Computed values

Within r²SCAN, Ga6InP5As2 [R3m, No. 160] (uniaxially strained by -2.25% along [11-20]) is found to have an energy difference ΔE with respect to the unstrained lattice of 4.618 meV per atom and a uniaxial stress (tension positive) of -3.069 GPa.
Within HSE, Ag3Fe3O4 [R-3m, No. 166] (remark: not the ground state) is found to have a density of electronic states g(E) within roughly 0.2 eV on either side of the Fermi level of 0.157 states/eV per atom, a spin polarization near EF of -100 % and a maximum spin magnetic moment on a single atom of 3.213 μ_B.
CdAu2Sr [R-3m, No. 166] was studied in r²SCAN, where its ΔHf equals -0.61 eV/atom.
Al6TeSe5 [C2/m, No. 12] was studied in r²SCAN, where its density of electronic states g(E) within roughly 0.4 eV on either side of the Fermi level equals 0.364 states/eV per atom, its maximum phonon frequency at Γ (simulation cell) equals 306.7 cm-1 and its ΔE_mix vs. Fm-3m AlTe and Fm-3m AlSe equals 8.557 meV per atom.
Within SCAN, Ni2TiSi2 [I4/mmm, No. 139] (pressure: 10 GPa) is found to have a density of electronic states g(E) within roughly 0.2 eV on either side of the Fermi level of 0.691 states/eV per atom.
B2 MnNi (uniaxially strained by +4.5% along [111]) was studied in WC, where its calculated energy band gap equals 0.00 eV. In the lab, unstrained MnNi (L1_0, P4/mmm) shows a band gap of 0 eV (a metal, no gap).
Within r²SCAN+D3(BJ), β-selenium(IV) oxide (biaxially strained by -0.8% in the (001) plane) is found to have a wavenumber of the lowest-lying optical phonon at the Brillouin zone centre (negative if imaginary) of 48.48 cm-1.
TlO3Cl [R3m] was studied in GGA-PBEsol, where its average high-frequency dielectric constant equals 3.411, its isotropically averaged refractive index n(λ → ∞) equals 1.847 and its refractive index difference ne − no equals -0.161.
Within GGA-PBEsol, ZnCdMgO3 [Imm2, No. 44] is found to have a harmonic mean of the directional hole effective masses of 0.547 m_0, a GH of 30.59 GPa, a Hill-averaged Young's modulus of 84.68 GPa, a Poisson's ratio (Hill) of 0.384 and an isotropic aggregate VP of 5.552 km/s.
Within GGA-PBEsol, SnZn2Hf3 [P4/mmm, No. 123] is found to have a density of electronic states g(E) within roughly 0.2 eV on either side of the Fermi level of 0.706 states/eV per atom, a direction-averaged Drude plasma frequency of 4.123 eV, a bare in-plane plasma frequency ωp,ab of 4.707 eV, a c-axis unscreened plasma energy of 2.583 eV, a direction-averaged resistivity scaling figure of merit (ρ0λ) of 13.84 10⁻¹⁶ Ω m² and a ρλ perpendicular to the c-axis of 10.70 10⁻¹⁶ Ω m².
Zr4AlGa [I422] was studied in GGA-PBEsol, where its bulk elastic modulus equals 110 GPa.
Within r²SCAN, Pb3Ge2Sn [Imm2, No. 44] is found to have a ΔHf of 0.21 eV/atom.